First-principles data

reduced-density amorphous InGaZnO4 (ρ = 5.24 g cm⁻³), 96 O atoms, quenched, defect-free, sample ID 8; r2SCAN (remark: not checked against measurements; a learned potential made the glass); initial-state O 1s core-electron binding energy (CEBE) relative to the mean of all O atoms, averaged across the 3 with bonds to 1 In and 3 Zn -0.02 eV